Simulation summary

trigonal ordered Ga0.5Al0.5As [P3m1], P3m1 ordering, 50% unlike pairs by GFN1-xTB (tight binding) → energy relative to the P3m1 order with 33% unlike pairs -8.073 meV/atom
hexagonal In3P2As [P63mc] by r2SCAN+rVV10 (remark: doubtful: it includes the strain energy of another functional's geometry) → energy relative to the P3m1 order with 33% unlike pairs 0.039 meV/atom
trigonal Zn3S2Se [P3m1], P3m1 ordering, 17% unlike pairs by DFT (r2SCAN) → energy relative to the P3m1 order with 33% unlike pairs -0.204 meV/atom
trigonal ordered Hg0.5Zn0.5Te [P3m1], P3m1 ordering, 17% unlike pairs by DFT-PBE → energy relative to the P3m1 order with 33% unlike pairs -0.442 meV/atom
trigonal MgZn2O3 [P3m1], P3m1 ordering, 17% unlike pairs by DFT-PBE (remark: doubtful: it includes the strain energy of another functional's geometry) → energy relative to the P3m1 order with 33% unlike pairs 2.625 meV/atom
Ga2AlN3 [P3m1], P3m1 order with 17% unlike pairs by DFT (r2SCAN) → energy relative to the P3m1 order with 33% unlike pairs -0.692 meV/atom
CuPt-ordered Ga2PAs [R3m] by r2SCAN+D3(BJ) → energy relative to the P3m1 order with 33% unlike pairs 0.079 meV/atom
trigonal GaAl2N3 [P3m1], P3m1 ordering, 17% unlike pairs by DFT-PBE (remark: doubtful: it includes the strain energy of another functional's geometry) → energy relative to the P3m1 order with 33% unlike pairs -1.103 meV/atom